PBE with ACBN0's U's predicts that yttrium oxide bromide (YOBr) (P4/nmm, no. 129) has a ⟨U_p⟩ (ACBN0, most electronegative anion) of 4.0 eV.
PBE with ACBN0's U's gives antifluorite dilithium selenide a ⟨U_p⟩ (ACBN0, most electronegative anion) of 5.8 eV.